Calculated properties

- Sr2OsH6 (Fm-3m): r2SCAN r2SCAN gap without the coupling 2.78 eV
- HgCdS2 (R-3m): r2SCAN r2SCAN gap without the coupling 1.10 eV
- tungsten bronze Ba₃ZrNb₄O₁₅ (P4bm, no. 100): r2SCAN r2SCAN gap without the coupling 2.67 eV
- Sr₅Si₂N₆ (C2/c, no. 15): r2SCAN r2SCAN gap without the coupling 1.83 eV
- Ba(H2PO4)2 (Pccn): r2SCAN r2SCAN gap without the coupling 6.41 eV
- BaGeS₃ (P2₁/c, no. 14): r2SCAN r2SCAN gap without the coupling 2.28 eV
- Zn₂Ge₃O₈ (C2/m, no. 12): r2SCAN r2SCAN gap without the coupling 2.91 eV
- C₉H₇ClN₂O₂ (P1̄, no. 2): r2SCAN r2SCAN gap without the coupling 1.66 eV
- Rb₂K₃NaBr₆ (C2/m, no. 12): r2SCAN r2SCAN gap without the coupling 4.96 eV
- SrLa₂O₄ (Cmcm, no. 63): r2SCAN r2SCAN gap without the coupling 3.11 eV
- NaScSn2F8 (P-1): r2SCAN r2SCAN gap without the coupling 4.47 eV
- C₁₈H₃₀O₂₄Zn₃ (C2, no. 5): r2SCAN r2SCAN gap without the coupling 3.63 eV
- silver hexathiohypodiphosphate (Ag₂PS₃) (P2₁/c, no. 14): r2SCAN r2SCAN gap without the coupling 2.29 eV
- Cs₂SnSeS₂ (C2/m, no. 12): r2SCAN r2SCAN gap without the coupling 2.54 eV
- K₂HgPt(CN)₆·2H₂O (P2₁/c, no. 14): r2SCAN r2SCAN gap without the coupling 2.98 eV
- Al₁₁O₁₅N (P1, no. 1): r2SCAN r2SCAN gap without the coupling 5.05 eV